Sn2(BO3)I (space group P321) | r2SCAN+rVV10 | mass density: 4.83 g/cm³ | energy relative to competing phases: 33 meV atom⁻¹ | crystal binding energy relative to isolated atoms: 4.96 eV per atom
zuktamrurite (FeP₂) | DFT (r2SCAN) | mass density: 5.18 g/cm³ | energy relative to competing phases: -37 meV atom⁻¹ | crystal binding energy relative to isolated atoms: 4.25 eV per atom; vs measured: density = 5.12 g/cm³ (X-ray)
K₂C₂O₅ (space group C2) | DFT (r2SCAN) | mass density: 2.35 g/cm³ | energy relative to competing phases: 11 meV atom⁻¹ | crystal binding energy relative to isolated atoms: 5.20 eV per atom
BaWON2 (space group P31) | DFT (r2SCAN) | mass density: 8.65 g/cm³ | crystal binding energy relative to isolated atoms: 6.05 eV per atom
NaFe4S4 (space group Cmmm) | DFT (LDA) | mass density: 4.31 g/cm³ | DOS at EF: 0.38 per eV per atom
Sr₂Pt₅O₁₂ (space group P1̄) | r2SCAN+rVV10 | mass density: 8.20 g/cm³ | energy relative to competing phases: 40 meV atom⁻¹ | crystal binding energy relative to isolated atoms: 4.83 eV per atom
InGa₂Al₂Sb₅ (space group C2) | DFT (r2SCAN) | mass density: 5.04 g/cm³ | energy relative to competing phases: 6 meV atom⁻¹ | crystal binding energy relative to isolated atoms: 3.04 eV per atom
VCoB₂ (space group Pnma) | DFT (r2SCAN) | mass density: 6.43 g/cm³ | energy relative to competing phases: 109 meV atom⁻¹ | crystal binding energy relative to isolated atoms: 5.94 eV per atom | DOS at EF: 0.59 per eV per atom
RaF₂ (space group P4/nmm) | DFT (r2SCAN) | mass density: 7.39 g/cm³ | energy relative to competing phases: 52 meV atom⁻¹ | crystal binding energy relative to isolated atoms: 5.07 eV per atom; vs measured: RaF2 (cubic, Fm-3m): density = 6.7 g/cm³ (298 K)
CoNi6Pd (space group P4/mmm) | DFT (r2SCAN) | mass density: 9.62 g/cm³ | crystal binding energy relative to isolated atoms: 4.55 eV per atom
CeIrPtB (space group P3₂12) | DFT (PBE) | mass density: 13.32 g/cm³ | energy relative to competing phases: 60 meV atom⁻¹ | crystal binding energy relative to isolated atoms: 6.65 eV per atom | DOS at EF: 1.35 per eV per atom
NaTl₂YF₆ (space group Fm3̄m) | DFT (PBE) | mass density: 5.80 g/cm³ | energy relative to competing phases: 5 meV atom⁻¹ | crystal binding energy relative to isolated atoms: 4.52 eV per atom
CuF6 (space group R-3) | DFT (r2SCAN) | mass density: 3.43 g/cm³ | energy relative to competing phases: 312 meV atom⁻¹ | crystal binding energy relative to isolated atoms: 1.97 eV per atom | DOS at EF: 0.95 per eV per atom
RbMn₂O₃(OH) (space group P1̄) | r2SCAN+U+rVV10 | mass density: 4.68 g/cm³
RhTe (space group P3̄m1) | r2SCAN+D4 | mass density: 7.78 g/cm³ | energy relative to competing phases: 148 meV atom⁻¹ | DOS at EF: 0.57 per eV per atom
Fe₇O₁₀ (space group C2/m) | DFT (r2SCAN) | mass density: 4.94 g/cm³ | energy relative to competing phases: 79 meV atom⁻¹ | crystal binding energy relative to isolated atoms: 5.18 eV per atom | DOS at EF: 0.28 per eV per atom
CaCo₂Ge₂ (space group I4/mmm) | DFT (r2SCAN) | mass density: 6.32 g/cm³ | energy relative to competing phases: -54 meV atom⁻¹ | crystal binding energy relative to isolated atoms: 4.26 eV per atom | DOS at EF: 0.33 per eV per atom
Cs2ThTeO6 (space group Fm-3m) | DFT (r2SCAN) | mass density: 7.45 g/cm³ | energy relative to competing phases: 80 meV atom⁻¹ | crystal binding energy relative to isolated atoms: 4.91 eV per atom
SrGa₃Si₃ (space group Pm3̄n) | DFT (r2SCAN) | mass density: 3.92 g/cm³ | energy relative to competing phases: 233 meV atom⁻¹ | crystal binding energy relative to isolated atoms: 3.55 eV per atom | DOS at EF: 0.24 per eV per atom
LuOBr (space group R-3m) | r2SCAN+rVV10 | mass density: 7.63 g/cm³ | crystal binding energy relative to isolated atoms: 6.17 eV per atom
LuHfB₈ (space group Cmmm) | DFT (r2SCAN) | mass density: 7.72 g/cm³ | energy relative to competing phases: 173 meV atom⁻¹ | crystal binding energy relative to isolated atoms: 6.48 eV per atom | DOS at EF: 0.15 per eV per atom
RbLi₃TiO₄ (space group P1̄) | DFT (r2SCAN) | mass density: 3.55 g/cm³ | energy relative to competing phases: 19 meV atom⁻¹ | crystal binding energy relative to isolated atoms: 4.88 eV per atom
Sr₂Mn₃As₂O₂ (space group I4/mmm) | DFT (r2SCAN) | mass density: 5.45 g/cm³ | energy relative to competing phases: -51 meV atom⁻¹ | crystal binding energy relative to isolated atoms: 4.41 eV per atom | DOS at EF: 0.27 per eV per atom
BaRh₅Sb₃ (space group Cmcm) | DFT (r2SCAN) | mass density: 9.16 g/cm³ | crystal binding energy relative to isolated atoms: 4.70 eV per atom | DOS at EF: 0.49 per eV per atom
Cd2P2O7 (space group P-31m) | DFT (r2SCAN) | mass density: 4.23 g/cm³ | energy relative to competing phases: 90 meV atom⁻¹ | crystal binding energy relative to isolated atoms: 4.66 eV per atom; vs measured: Cd2P2O7 (P-1): density = 4.965 g/cm³
Cu₂O (space group Pn3̄m) | r2SCAN+rVV10 | mass density: 6.28 g/cm³ | crystal binding energy relative to isolated atoms: 4.19 eV per atom; vs measured: density = 6 g/cm³ (cubic), cohesive energy = 3.8 eV per atom (heat of atomization of crystalline solid)
Ta3Os9Si3B2 (space group P-62m) | DFT (r2SCAN) | mass density: 17.38 g/cm³ | energy relative to competing phases: 1 meV atom⁻¹ | crystal binding energy relative to isolated atoms: 7.71 eV per atom | DOS at EF: 0.35 per eV per atom
Cu₃BeI₅ (space group P1) | r2SCAN+rVV10 | mass density: 5.49 g/cm³ | energy relative to competing phases: 26 meV atom⁻¹ | crystal binding energy relative to isolated atoms: 2.94 eV per atom
LiMgFeF₆ (space group Pc) | r2SCAN+U | mass density: 3.33 g/cm³ | energy relative to competing phases: 38 meV atom⁻¹
La₂MnAl (space group Fm3̄m) | DFT (r2SCAN) | mass density: 5.33 g/cm³ | crystal binding energy relative to isolated atoms: 3.80 eV per atom | DOS at EF: 0.599 per eV per atom
MgSn2F6 (space group P21/c) | DFT (r2SCAN) | mass density: 3.73 g/cm³ | crystal binding energy relative to isolated atoms: 4.36 eV per atom
Ru₂SiP (space group Pmc2₁) | DFT (r2SCAN) | mass density: 8.15 g/cm³ | energy relative to competing phases: 16 meV atom⁻¹ | crystal binding energy relative to isolated atoms: 5.80 eV per atom | DOS at EF: 0.38 per eV per atom